DFT results

crystal  case  theory  remark  log10 of the uptake rate on Ru(0001) over that on SiOCH (250 °C)  log10 of the uptake rate on Ru(0001) over that on SiOCH (350 °C)
bare Ru(0001) against SiOCH (modelled by methylated amorphous SiO₂ with 2.8 Si-CH₃ and 1.4 OH per nm²)  initial uptake of bis(ethylcyclopentadienyl)ruthenium after the inhibitor trimethylamine (100 Pa; a full layer wherever it stays), precursor pressure of 10 Pa  transition-state theory on rev-vdW-DF2//r2SCAN+rVV10 (no better than guessing on published processes)  this method missed its lab check on sticking probabilities; first steps on ideal surfaces, not a film's selectivity; one patch of a glass that a learned potential made; the slab may have a lower form; this approach missed its lab check on selectivity; uptake on Ru(0001) is rough; uptake on SiOCH may be too high  8.5  6.4